DFT results

Crystal	Symmetry	Functional	ΔE(VB1–VB2) [eV]
BaTiOF4	Pbcm	r²SCAN	0.00
monoclinic Ag2BaSiSe2S2	C2	r2SCAN+rVV10	1.47
hexagonal CaSrTe2	P63/mmc	r2SCAN+rVV10	0.14
triclinic (C4H4N2)(C6H2O2F4)	P-1	r2SCAN+rVV10	0.91